At the r2SCAN+rVV10 level, GeP2Br2 in P21 shows an average volume per atom of 26.9 Å³ per atom.
At the r2SCAN with spin-orbit coupling level, rhombohedral As₂CaPb₂ in #166 shows an Eg (r2SCAN+SOC) of 0.08 eV.
At the r2SCAN+rVV10 level, D023 Al₃Hf shows a density of 6.42 g/cm³, an energy above the lowest-energy combination of other phases of -54 meV per atom, a cohesive energy of the solid of 4.92 eV per atom and an electronic density of states at the Fermi level N(EF) of 0.26 per eV per atom. As measured, Al3Hf (I4/mmm) has a density of 6.31 g/cm³ (X-ray).
At the r2SCAN+rVV10, from the optical spectrum level, orthorhombic Ca₃NSn in #62 (wavelength: 633, thickness: 10) shows a plasma frequency of the conduction electrons of 3.03 eV.
According to r2SCAN+rVV10, orthorhombic H₄MgRb₂ in #62 has a calculated VBM–CBM gap of 4.39 eV.
At the HSE06, on the structure from r2SCAN, of the electrons alone, at long wavelengths level, Co2(CN2)3 in R-3c shows a refractive index from the HSE06 hybrid functional of 2.815 and a birefringence Δn calculated with HSE06 of 1.550.
According to r²SCAN, trigonal HgPd₂Te₃ in #164 has a r2SCAN electron-phonon resistivity at 300 K in the lowest-resistivity direction of 63.36 μΩ-cm.
At the an optimally tuned hybrid (PBE-based, with a spin-orbit correction) level, tetragonal AcIO in #129 shows a calculated smallest vertical gap minus fundamental gap at the optimally tuned hybrid level of 0.00 eV.
According to r2SCAN+rVV10, from the optical spectrum, AuGaSn in P213 has a plasma frequency of the conduction electrons of 6.56 eV.
At the G0W0 with spin-orbit coupling level, cubic Al₂HgO₄ in #227 shows a calculated VBM–CBM gap of 3.58 eV.
According to r²SCAN, tetragonal H₂HgY₂ in #139 has a density of 7.44 g/cm³, an energy above the lowest-energy combination of other phases of -34 meV per atom, a cohesive energy of the solid of 3.42 eV per atom and an electronic density of states at the Fermi level N(EF) of 0.29 per eV per atom.
According to r2SCAN+rVV10, cubic KN₃ in #205 has a net magnetic moment μ of 0.00 Bohr magnetons per atom.
According to r²SCAN, monoclinic P₃Sr in #12 has a density of 3.36 g/cm³, an energy above the lowest-energy combination of other phases of -30 meV per atom and a cohesive energy of the solid of 3.77 eV per atom.
According to GGA-PBEsol, A15 Mo3Al in Pm-3n has an ωln of 24.8 meV and a λep⟨(ħω)²⟩ of 206 meV².
At the r²SCAN level, tetragonal B₅CRb in #99 (remark: without LO-TO splitting) shows a highest Γ-point phonon frequency of 1192 cm^-1.
At the HSE level, RbNbO3 in R3m shows a calculated VBM–CBM gap of 4.25 eV.
At the r2SCAN+rVV10 level, NbW2Te3 in P21/m shows a formation energy of -0.11 eV per atom.
At the r2SCAN+rVV10, averaged at 300 K level, rhombohedral AlGePo in #166 shows a mean hole effective mass mh* of 0.22 m_e.
At the r²SCAN level, tetragonal PW in #109 shows a net magnetic moment μ of 0.00 Bohr magnetons per atom.
According to anisotropic Eliashberg theory in r2SCAN, PtPb4 in P4/nbm has an anisotropic Migdal–Eliashberg critical temperature Tc calculated with r²SCAN of 3.5 K. As measured, it has a superconducting temperature of 2.8 K (tetragonal, related to C16).
According to RPBE, cubic B₆U in #221 (compare: mixture) has a GGA-RPBE atomic volume of 9.81 Å³ per atom, an energy of formation E_f at the RPBE level of -0.302 eV per atom and a highest RPBE on-site magnetic moment of 2.29 μ_B.
At the r²SCAN level, tetragonal CaLu₂Pd₃ in #123 shows an average volume per atom of 20.6 Å³ per atom.
At the r2SCAN+rVV10 level, orthorhombic Ba₂BeP₂ in #72 shows an average volume per atom of 26.4 Å³ per atom.
According to r2SCAN+rVV10, rhombohedral BiHgLi₆ in #166 has a formation energy of -0.42 eV per atom.